Relaxed structures from a DFT study of an O vacancy near the interface of amorphous SiO2 on β-Ga2O3(-201)

They can include metastable forms and reference structures, such as a clean host or a free molecule. Learned potentials proposed many of the starting structures, and made any amorphous part.

A reaction's end (Ga60HO155Si33, charge +1), relaxed in r2SCAN:
249
Lattice="10.5862 0 0 0.3246 10.5813 0 0 0 27.0751" pbc="T T T"
Ga 4.098 6.869 0.322
Ga 7.998 0.61 0.399
Ga 10.267 2.9 0.665
Ga 1.763 4.776 0.692
O 9.795 1.111 0.835
O 3.52 5.183 0.819
O 5.83 7.193 0.902
O 8.054 9.406 0.895
O 1.442 3.031 1.097
O 8.965 6.548 1.065
O 2.086 0.333 1.224
Ga 6.381 8.856 1.342
O 10.761 8.897 1.268
O 6.946 1.658 1.427
O 3.034 8.018 1.402
O 4.125 2.392 1.481
O 6.302 4.488 1.462
O 5.139 10.128 1.536
O 9.074 3.872 1.589
O 0.835 5.991 1.688
Ga 4.564 4.105 2.215
Ga 0.158 0.084 2.292
Ga 7.445 3.254 2.327
Ga 6.591 6.117 2.33
Ga 9.039 8.467 2.279
Ga 5.321 1.227 2.358
Ga 2.483 2.108 2.408
Ga 1.48 7.554 2.447
Ga 3.534 9.62 2.441
Ga 9.698 5.471 2.553
O 7.21 8.006 2.983
O 0.795 1.54 3.308
O 1.71 9.326 3.339
O 9.529 10.062 3.267
O 2.982 3.696 3.392
O 5.08 5.691 3.381
O 10.052 7.294 3.423
O 3.493 0.758 3.471
O 5.788 2.885 3.468
O 7.957 5.318 3.459
O 6.373 0.104 3.647
O 8.54 2.285 3.667
O 0.141 4.387 3.741
O 4.549 8.546 3.689
O 2.324 6.543 3.801
Ga 8.04 0.611 4.181
Ga 10.236 2.69 4.211
Ga 1.853 4.825 4.248
Ga 4.053 6.878 4.274
Ga 6.208 9.048 4.274
Ga 1.549 9.425 5.237
Ga 3.422 0.94 5.316
Ga 5.601 3.084 5.277
Ga 7.78 5.228 5.303
Ga 9.943 7.324 5.294
O 5.103 1.411 5.89
O 7.289 3.557 5.881
O 9.469 5.653 5.904
O 1.034 7.775 5.868
O 3.223 9.843 5.859
O 0.058 0.044 6.013
O 6.585 6.421 6.024
O 8.729 8.515 5.995
O 7.895 0.719 6.059
O 2.264 2.148 6.084
O 10.101 2.816 6.082
O 4.442 4.26 6.083
O 1.685 4.917 6.109
O 3.855 7.033 6.115
O 6.023 9.169 6.096
Ga 9.397 10.041 7.037
Ga 6.105 0.362 7.132
Ga 0.707 1.562 7.086
Ga 8.309 2.461 7.079
Ga 2.903 3.67 7.122
Ga 10.516 4.546 7.114
Ga 5.06 5.792 7.104
Ga 2.09 6.669 7.089
Ga 7.206 7.925 7.107
Ga 4.241 8.803 7.125
O 9.508 1.219 8.087
O 3.284 5.414 8.122
O 0.548 6.08 8.141
O 5.455 7.55 8.1
O 2.693 8.199 8.123
O 7.625 9.679 8.089
O 4.867 10.354 8.132
O 6.791 1.874 8.189
O 1.112 3.314 8.165
O 8.963 3.945 8.185
O 1.706 0.494 8.333
O 6.101 4.724 8.332
O 8.249 6.819 8.303
O 10.412 8.96 8.26
O 3.925 2.617 8.388
Ga 9.945 7.281 8.825
Ga 7.783 5.147 8.909
Ga 1.519 9.394 8.857
Ga 3.386 0.946 8.976
Ga 5.606 3.063 8.972
Ga 9.349 1.348 9.92
Ga 0.96 3.424 10.035
Ga 3.131 5.529 9.967
Ga 5.273 7.681 9.954
Ga 7.428 9.83 9.951
O 6.992 8.103 10.423
O 9.148 10.264 10.427
O 4.819 5.982 10.482
O 0.407 1.778 10.6
O 2.632 3.889 10.629
O 9.822 7.31 10.684
O 4.191 8.929 10.687
O 1.321 9.428 10.697
O 5.984 0.371 10.84
O 3.154 1.15 10.795
O 5.611 3.239 10.837
O 7.66 5.198 10.791
O 2.038 6.771 10.771
O 10.364 4.575 10.937
O 8.316 2.295 11.267
Ga 7.987 7.04 11.603
Ga 10.225 9.175 11.602
Ga 0.499 6.183 11.679
Ga 2.7 8.377 11.736
Ga 5.746 4.931 11.788
Ga 1.494 0.697 11.904
Ga 6.423 1.848 11.994
Ga 3.557 2.794 12.001
Ga 8.781 4.14 11.987
Ga 4.67 10.454 11.958
O 8.664 8.642 12.479
O 6.381 6.467 12.645
O 10.392 0.16 12.661
O 2.944 10.003 12.698
O 4.764 1.587 12.805
O 4.22 4.41 12.847
O 0.699 7.847 12.826
Ga 9.132 1.41 12.887
O 1.943 2.303 12.936
O 1.413 5.165 13.03
O 8.97 5.944 12.953
O 3.654 7.295 13.009
O 6.987 3.666 13.192
O 5.702 9.381 13.194
O 7.498 0.756 13.38
O 9.688 3.1 13.358
Ga 3.104 5.679 13.537
Ga 7.484 9.52 13.529
Ga 0.848 3.531 13.725
Ga 5.391 7.64 13.709
Si 8.402 6.577 14.418
Si 0.549 7.865 14.452
O 7.383 7.858 14.539
Si 6.995 3.866 14.834
O 0.858 9.368 14.931
O 1.662 6.869 15.081
O 9.774 7.21 15.054
O 7.787 5.259 15.179
O 4.835 7.248 15.402
O 5.507 3.945 15.523
O 0.758 4.167 15.458
O 7.689 2.579 15.586
O 9.251 0.367 15.685
O 3.15 5.155 15.661
Si 1.512 5.489 15.933
Si 0.491 10.406 16.089
O 1.136 1.126 16.276
Si 8.105 1.265 16.407
Si 4.178 4.095 16.402
O 3.226 2.789 16.452
Si 4.854 8.05 16.751
O 3.913 9.4 16.846
O 6.839 0.398 16.933
O 6.377 8.498 17.169
Si 2.105 1.975 17.263
O 0.943 5.907 17.379
O 0.551 9.525 17.435
O 8.898 1.718 17.781
O 4.477 4.571 17.936
O 4.245 7.155 17.981
Si 6.738 9.814 18.017
O 2.962 1.051 18.247
O 8.171 4.205 18.17
O 1.205 2.908 18.304
Si 3.806 10.115 18.306
Si 10.713 6.312 18.705
O 9.097 6.514 18.677
Si 8.331 2.767 18.818
Si 4.835 5.914 18.805
O 5.357 10.17 18.848
O 6.445 6.11 18.868
Si 1.021 9.194 18.944
O 7.992 9.563 19.023
Si 7.899 5.519 19.116
O 2.607 9.409 19.162
O 0.752 7.646 19.311
O 7.023 2.302 19.61
Si 0.649 3.489 19.675
O 0.363 5.045 19.705
H 9.677 2.868 19.764
O 10.578 10.108 19.822
O 4.228 5.912 20.302
Si 9.023 9.83 20.251
O 7.979 4.916 20.62
O 8.189 0.565 21.032
Si 6.948 1.579 21.102
O 1.227 3.055 21.075
O 5.531 0.856 21.342
O 9.069 8.609 21.307
O 3.322 10.235 21.703
Si 4.358 5.586 21.902
O 3.473 2.267 21.958
Si 7.304 4.381 22.02
Si 4.105 0.803 22.137
O 7.348 2.76 22.117
O 5.734 4.741 22.064
Si 2.303 3.305 22.307
O 3.002 4.754 22.269
O 0.854 8.799 22.522
Si 9.793 8.699 22.771
Si 2.145 9.773 22.802
O 4.468 6.844 22.907
O 1.181 0.605 23.23
O 8.255 4.974 23.159
O 9.256 10.064 23.478
O 9.275 7.395 23.574
O 4.421 0.612 23.707
O 1.506 3.07 23.705
O 3.024 9.203 24.022
Si 8.241 6.262 24.148
O 6.693 6.646 24.243
Si 0.95 1.693 24.389
Si 5.192 7.221 24.352
O 5.524 8.817 24.477
Si 4.374 9.915 24.623
O 9.961 1.604 24.747
Si 9.005 0.262 24.903
O 8.698 5.825 25.611
O 4.264 6.791 25.581
O 7.694 0.751 25.671
O 1.733 1.381 25.776
O 9.938 9.686 25.875
O 4.106 10.405 26.137
O 0.223 7.227 26.305
O 1.807 9.357 26.339
Si 2.283 0.135 26.681
O 10.698 4.637 26.709
Si 0.369 8.775 26.696
Si 9.779 6.043 26.778

A reaction's end (Ga60HO155Si33, charge +1), relaxed in r2SCAN:
249
Lattice="10.5862 0 0 0.3246 10.5813 0 0 0 27.0751" pbc="T T T"
Ga 4.11 6.872 0.321
Ga 8.01 0.605 0.395
Ga 10.278 2.899 0.663
Ga 1.773 4.778 0.691
O 9.803 1.112 0.841
O 3.53 5.184 0.815
O 5.841 7.191 0.908
O 8.068 9.401 0.897
O 1.453 3.031 1.091
O 8.973 6.542 1.063
O 2.107 0.333 1.204
Ga 6.393 8.854 1.344
O 10.78 8.891 1.271
O 6.958 1.654 1.426
O 3.048 8.013 1.41
O 4.137 2.394 1.48
O 6.312 4.487 1.467
O 5.149 10.127 1.527
O 9.085 3.867 1.594
O 0.848 5.986 1.697
Ga 4.572 4.106 2.216
Ga 0.166 0.083 2.289
Ga 7.455 3.25 2.327
Ga 6.6 6.116 2.336
Ga 9.05 8.465 2.281
Ga 5.331 1.226 2.353
Ga 2.492 2.106 2.399
Ga 1.49 7.553 2.45
Ga 3.542 9.622 2.432
Ga 9.707 5.468 2.552
O 7.219 8.007 2.987
O 0.805 1.539 3.304
O 1.719 9.329 3.34
O 9.538 10.06 3.27
O 2.989 3.696 3.39
O 5.087 5.691 3.386
O 10.058 7.292 3.426
O 3.501 0.757 3.467
O 5.797 2.883 3.47
O 7.966 5.318 3.463
O 6.379 0.104 3.648
O 8.547 2.283 3.673
O 0.146 4.386 3.748
O 4.555 8.55 3.691
O 2.329 6.545 3.81
Ga 8.047 0.608 4.184
Ga 10.245 2.687 4.213
Ga 1.86 4.824 4.248
Ga 4.059 6.882 4.274
Ga 6.214 9.049 4.277
Ga 1.553 9.424 5.237
Ga 3.425 0.938 5.313
Ga 5.606 3.08 5.278
Ga 7.785 5.224 5.306
Ga 9.947 7.32 5.296
O 5.105 1.409 5.893
O 7.292 3.555 5.888
O 9.472 5.652 5.912
O 1.036 7.776 5.874
O 3.226 9.843 5.863
O 0.062 0.039 6.021
O 6.591 6.417 6.032
O 8.734 8.51 6.002
O 7.899 0.714 6.064
O 2.267 2.144 6.089
O 10.105 2.812 6.087
O 4.447 4.255 6.089
O 1.689 4.915 6.114
O 3.86 7.032 6.119
O 6.027 9.167 6.1
Ga 9.4 10.037 7.042
Ga 6.107 0.358 7.135
Ga 0.711 1.558 7.091
Ga 8.313 2.457 7.084
Ga 2.906 3.667 7.125
Ga 10.519 4.543 7.119
Ga 5.064 5.79 7.107
Ga 2.092 6.667 7.092
Ga 7.21 7.921 7.112
Ga 4.243 8.801 7.127
O 9.509 1.214 8.096
O 3.286 5.412 8.126
O 5.458 7.548 8.105
O 2.696 8.196 8.13
O 7.625 9.674 8.096
O 4.868 10.352 8.138
O 6.792 1.87 8.194
O 1.113 3.311 8.171
O 8.965 3.942 8.194
O 0.55 6.078 8.15
O 1.706 0.491 8.342
O 6.102 4.724 8.341
O 8.25 6.818 8.316
O 10.411 8.956 8.273
O 3.925 2.615 8.397
Ga 9.946 7.276 8.838
Ga 7.785 5.144 8.918
Ga 1.52 9.39 8.865
Ga 3.387 0.943 8.984
Ga 5.608 3.06 8.974
Ga 9.347 1.34 9.93
Ga 0.956 3.421 10.04
Ga 3.127 5.526 9.97
Ga 5.27 7.681 9.957
Ga 7.426 9.821 9.956
O 6.988 8.097 10.44
O 9.142 10.257 10.441
O 4.814 5.982 10.487
O 0.403 1.776 10.61
O 2.627 3.889 10.637
O 9.816 7.302 10.701
O 4.189 8.927 10.696
O 1.317 9.423 10.707
O 5.978 0.362 10.841
O 3.149 1.149 10.804
O 5.616 3.236 10.84
O 7.658 5.194 10.805
O 2.035 6.77 10.778
O 10.362 4.572 10.951
O 8.311 2.289 11.28
Ga 7.98 7.034 11.624
Ga 10.221 9.169 11.615
Ga 0.502 6.18 11.688
Ga 2.696 8.376 11.743
Ga 5.738 4.93 11.786
Ga 1.489 0.696 11.915
Ga 6.419 1.836 11.987
Ga 3.549 2.791 12.009
Ga 8.78 4.131 11.995
Ga 4.666 10.451 11.967
O 8.66 8.636 12.5
O 10.386 0.157 12.668
O 6.372 6.456 12.662
O 2.94 10.002 12.707
O 4.763 1.585 12.808
O 4.216 4.407 12.849
O 0.688 7.846 12.841
Ga 9.125 1.402 12.907
O 1.935 2.306 12.95
O 1.408 5.164 13.043
O 8.948 5.927 12.985
O 3.647 7.291 13.015
O 6.985 3.669 13.21
O 5.701 9.378 13.207
O 7.485 0.757 13.39
O 9.68 3.094 13.374
Ga 3.101 5.674 13.547
Ga 7.481 9.516 13.549
Ga 0.839 3.533 13.743
Ga 5.38 7.637 13.716
Si 8.4 6.567 14.445
Si 0.54 7.874 14.469
O 7.378 7.84 14.558
Si 6.969 3.858 14.839
O 0.829 9.38 14.948
O 1.662 6.886 15.092
O 9.773 7.197 15.077
O 7.803 5.234 15.25
O 4.83 7.259 15.412
O 5.483 3.946 15.521
O 0.712 4.199 15.467
O 3.13 5.15 15.643
O 9.215 0.376 15.683
O 7.689 2.621 15.653
Si 1.499 5.506 15.941
Si 0.458 10.42 16.108
O 1.114 1.126 16.31
Si 4.146 4.086 16.4
Si 8.123 1.296 16.472
O 3.189 2.792 16.457
Si 4.846 8.079 16.752
O 3.896 9.418 16.846
O 6.86 0.449 17.029
H 8.356 4.295 17.198
O 6.369 8.542 17.159
Si 2.068 1.998 17.31
O 0.95 5.932 17.39
O 0.485 9.524 17.448
O 9.024 1.773 17.747
O 4.459 4.585 17.922
O 4.243 7.179 17.983
Si 6.721 9.831 18.056
O 8.187 4.179 18.155
O 2.961 1.067 18.261
O 1.202 2.933 18.337
Si 3.777 10.127 18.311
O 9.094 6.504 18.628
Si 10.73 6.299 18.735
Si 4.813 5.924 18.79
O 6.44 6.1 18.808
O 5.324 10.156 18.87
Si 8.744 2.719 19.006
Si 0.976 9.203 18.952
Si 7.889 5.572 19.132
O 2.563 9.421 19.146
O 7.954 9.534 19.076
O 0.717 7.656 19.335
O 7.298 2.308 19.634
Si 0.397 3.416 19.672
O 0.328 5.036 19.712
O 10.533 10.112 19.841
O 4.247 5.933 20.296
Si 8.992 9.795 20.3
O 7.961 4.884 20.576
O 8.135 0.476 21.142
Si 6.99 1.597 21.094
O 1.078 3.054 21.081
O 5.511 0.971 21.255
O 9.085 8.549 21.324
O 3.33 10.243 21.663
O 3.391 2.272 21.891
Si 4.332 5.567 21.892
Si 7.29 4.373 22.014
O 5.72 4.726 22.039
Si 4.095 0.847 22.07
O 7.361 2.763 22.145
Si 2.213 3.308 22.238
O 2.961 4.747 22.21
O 0.879 8.79 22.502
Si 9.826 8.671 22.78
Si 2.158 9.786 22.767
O 4.46 6.813 22.913
O 8.251 5.006 23.118
O 1.177 0.608 23.201
O 9.287 10.027 23.494
O 4.444 0.633 23.637
O 9.316 7.376 23.6
O 1.492 3.076 23.687
O 3.038 9.23 23.992
Si 8.249 6.264 24.147
O 6.703 6.662 24.242
Si 5.197 7.231 24.34
Si 0.946 1.696 24.362
O 5.528 8.831 24.429
Si 4.393 9.946 24.572
O 9.957 1.604 24.727
Si 9.023 0.252 24.901
O 8.699 5.802 25.606
O 4.28 6.817 25.582
O 7.705 0.73 25.668
O 1.719 1.366 25.755
O 9.976 9.705 25.895
O 4.126 10.437 26.09
O 0.224 7.225 26.303
O 1.845 9.332 26.341
Si 2.301 0.132 26.655
O 10.706 4.637 26.713
Si 0.397 8.771 26.698
Si 9.78 6.038 26.772

A reaction's end (Ga60HO155Si33, charge +1), relaxed in HSE06:
249
Lattice="10.5862 0 0 0.3246 10.5813 0 0 0 27.0751" pbc="T T T"
Ga 4.098 6.868 0.322
Ga 7.992 0.617 0.39
Ga 10.258 2.913 0.679
Ga 1.753 4.785 0.695
O 9.781 1.128 0.836
O 3.507 5.19 0.818
O 5.82 7.201 0.917
O 8.044 9.419 0.901
O 1.432 3.041 1.095
O 8.965 6.558 1.062
O 2.079 0.337 1.215
Ga 6.377 8.862 1.346
O 10.755 8.909 1.268
O 6.937 1.663 1.417
O 3.032 8.023 1.397
O 4.116 2.4 1.488
O 6.29 4.496 1.474
O 5.134 10.132 1.542
O 9.064 3.884 1.595
O 0.826 6.003 1.687
Ga 4.553 4.111 2.216
Ga 0.146 0.095 2.288
Ga 5.314 1.235 2.349
Ga 7.433 3.256 2.315
Ga 6.576 6.124 2.34
Ga 9.029 8.483 2.285
Ga 2.473 2.119 2.406
Ga 1.48 7.563 2.44
Ga 3.524 9.63 2.435
Ga 9.685 5.487 2.552
O 7.198 8.026 2.983
O 0.779 1.554 3.294
O 1.701 9.332 3.336
O 9.519 10.077 3.262
O 2.966 3.71 3.382
O 5.064 5.703 3.38
O 10.036 7.306 3.423
O 3.474 0.766 3.468
O 5.779 2.89 3.466
O 7.947 5.344 3.461
O 6.365 0.117 3.645
O 8.53 2.292 3.661
O 10.717 4.397 3.736
O 4.537 8.555 3.686
O 2.315 6.551 3.796
Ga 8.03 0.623 4.178
Ga 10.223 2.702 4.204
Ga 1.84 4.836 4.242
Ga 4.039 6.89 4.27
Ga 6.191 9.066 4.269
Ga 1.547 9.425 5.234
Ga 3.417 0.94 5.314
Ga 5.601 3.081 5.276
Ga 7.777 5.231 5.303
Ga 9.939 7.325 5.292
O 5.099 1.409 5.881
O 7.287 3.558 5.871
O 9.466 5.655 5.896
O 1.03 7.776 5.859
O 3.22 9.843 5.852
O 0.061 0.039 6.02
O 6.587 6.416 6.036
O 8.732 8.511 6.006
O 7.897 0.719 6.054
O 2.266 2.143 6.094
O 10.101 2.814 6.075
O 4.446 4.253 6.091
O 1.685 4.917 6.104
O 3.853 7.03 6.112
O 6.022 9.168 6.09
Ga 9.394 10.043 7.033
Ga 6.098 0.364 7.131
Ga 0.703 1.563 7.081
Ga 8.304 2.463 7.075
Ga 2.9 3.672 7.118
Ga 10.512 4.548 7.109
Ga 5.057 5.792 7.1
Ga 2.086 6.671 7.084
Ga 7.202 7.927 7.104
Ga 4.236 8.805 7.123
O 9.5 1.225 8.086
O 3.277 5.417 8.12
O 0.539 6.088 8.126
O 5.448 7.554 8.096
O 2.683 8.205 8.109
O 7.615 9.684 8.086
O 4.854 10.362 8.118
O 6.779 1.882 8.17
O 1.104 3.319 8.162
O 8.953 3.954 8.167
O 1.698 0.495 8.333
O 6.097 4.727 8.333
O 8.246 6.822 8.303
O 10.407 8.961 8.259
O 3.921 2.621 8.391
Ga 9.94 7.284 8.821
Ga 7.779 5.15 8.903
Ga 1.513 9.395 8.853
Ga 3.377 0.951 8.969
Ga 5.603 3.067 8.965
Ga 9.357 1.336 9.919
Ga 7.433 9.82 9.949
Ga 0.96 3.42 10.031
Ga 3.134 5.521 9.964
Ga 5.277 7.673 9.95
O 6.994 8.095 10.416
O 9.151 10.255 10.421
O 4.819 5.977 10.477
O 0.411 1.774 10.593
O 2.631 3.885 10.624
O 9.827 7.301 10.68
O 4.199 8.916 10.69
O 1.322 9.409 10.692
O 5.994 0.358 10.842
O 3.153 1.145 10.788
O 5.63 3.236 10.828
O 7.667 5.194 10.785
O 2.048 6.758 10.783
O 10.371 4.57 10.94
O 8.322 2.287 11.262
Ga 7.986 7.032 11.6
Ga 10.228 9.167 11.6
Ga 0.501 6.18 11.676
Ga 2.707 8.371 11.732
Ga 5.745 4.925 11.782
Ga 1.495 0.695 11.902
Ga 6.423 1.841 11.985
Ga 3.55 2.785 11.999
Ga 8.784 4.135 11.978
Ga 4.671 10.448 11.952
O 8.66 8.636 12.464
O 10.389 0.16 12.644
O 6.377 6.46 12.639
O 2.944 10 12.682
O 4.763 1.582 12.786
O 4.214 4.404 12.83
O 0.689 7.841 12.831
Ga 9.13 1.407 12.877
O 1.938 2.302 12.929
O 8.959 5.937 12.948
O 1.409 5.161 13.033
O 3.652 7.29 13.018
O 6.985 3.655 13.194
O 5.701 9.373 13.188
O 9.689 3.093 13.345
O 7.502 0.745 13.367
Ga 3.101 5.671 13.521
Ga 7.48 9.513 13.511
Ga 0.843 3.529 13.721
Ga 5.391 7.635 13.711
Si 8.393 6.569 14.407
Si 0.536 7.858 14.454
O 7.384 7.853 14.524
Si 6.991 3.86 14.831
O 0.834 9.361 14.939
O 9.763 7.198 15.046
O 1.649 6.864 15.083
O 7.779 5.253 15.17
O 4.847 7.261 15.411
O 5.503 3.943 15.52
O 0.768 4.16 15.451
O 7.681 2.576 15.591
O 9.261 0.386 15.704
O 3.149 5.157 15.659
Si 1.511 5.483 15.927
Si 0.494 10.407 16.097
O 1.156 1.115 16.283
Si 8.111 1.276 16.424
Si 4.182 4.105 16.405
O 3.229 2.802 16.469
Si 4.872 8.055 16.76
O 3.925 9.396 16.856
O 6.855 0.405 16.956
O 6.392 8.51 17.168
Si 2.119 1.968 17.27
O 0.939 5.894 17.373
O 0.554 9.531 17.441
O 8.902 1.738 17.79
O 4.496 4.587 17.931
O 4.276 7.165 17.998
Si 6.746 9.817 18.027
O 2.988 1.05 18.243
O 8.179 4.212 18.191
O 1.214 2.886 18.317
Si 3.816 10.112 18.31
Si 10.729 6.305 18.706
O 9.115 6.508 18.704
Si 8.343 2.777 18.836
Si 4.856 5.918 18.814
O 6.463 6.112 18.893
Si 1.024 9.193 18.944
O 5.363 10.163 18.855
O 7.99 9.558 19.04
Si 7.914 5.519 19.14
O 2.606 9.424 19.163
O 0.774 7.64 19.296
O 7.044 2.304 19.632
Si 0.667 3.486 19.679
O 0.391 5.041 19.701
H 9.691 2.87 19.779
O 10.573 10.092 19.824
O 4.246 5.901 20.309
Si 9.022 9.822 20.262
O 7.991 4.904 20.637
O 8.188 0.552 21.046
Si 6.956 1.575 21.116
O 1.24 3.057 21.077
O 5.536 0.862 21.348
O 9.076 8.603 21.315
O 3.333 10.23 21.709
Si 4.373 5.577 21.908
O 3.474 2.258 21.973
Si 7.313 4.372 22.034
Si 4.113 0.799 22.143
O 7.355 2.752 22.134
O 5.746 4.733 22.073
Si 2.311 3.302 22.312
O 3.018 4.746 22.273
O 0.863 8.8 22.524
Si 9.805 8.69 22.774
Si 2.154 9.771 22.802
O 4.482 6.832 22.912
O 1.197 0.605 23.226
O 8.261 4.965 23.172
O 9.264 10.046 23.487
O 9.292 7.38 23.568
O 4.434 0.6 23.708
O 1.506 3.069 23.703
O 3.028 9.2 24.021
Si 8.253 6.261 24.15
O 6.71 6.657 24.237
Si 0.953 1.69 24.381
Si 5.204 7.213 24.355
O 5.521 8.81 24.489
Si 4.375 9.908 24.624
O 9.965 1.595 24.73
Si 9.008 0.26 24.899
O 8.703 5.834 25.614
O 4.285 6.777 25.583
O 7.7 0.759 25.662
O 1.73 1.381 25.769
O 9.931 9.697 25.888
O 4.098 10.407 26.133
O 10.806 7.238 26.309
O 1.797 9.364 26.334
Si 2.277 0.138 26.675
O 10.692 4.648 26.717
Si 0.363 8.784 26.701
Si 9.78 6.053 26.784
